Calculated properties

Crystal & Symmetry & Functional & Remark & Magnetic moment [μB per atom] \\
\hline
Mo$_{2}$V$_{3}$O$_{12}$ & P$\bar{1}$ & r2SCAN & - & 0.00 \\
NiCsO$_{2}$ & Cmce & PBE+U & - & 0.00 \\
CuTeSeCl & P2$_{1}$/c & r2SCAN+D4 & - & 0.00 \\
tungsten disulfide & R$\bar{3}$m & r2SCAN+rVV10 & - & 0.00 \\
Ga$_{3}$PdGd$_{6}$ & C2/m & r2SCAN & - & 4.88 \\
Nb$_{2}$MnS$_{4}$ & Pc & r2SCAN+rVV10 & - & 0.00 \\
Cd$_{2}$Ca$_{2}$P$_{2}$Te & R$\bar{3}$m & r2SCAN+rVV10 & - & 0.00 \\
Li2YBS4 & I-42m & r2SCAN & - & 0.00 \\
NiTlF$_{6}$ & P$\bar{1}$ & r2SCAN+U & the magnetic order is undecided & 0.12 \\
Ir$_{2}$Ca$_{5}$N$_{6}$ & I4/mmm & PBE & - & 0.00 \\
InNaSe$_{2}$ & R$\bar{3}$m & r2SCANh & - & 0.00 \\
Ga2ZrO4 & P2/m & r2SCAN & - & 0.00 \\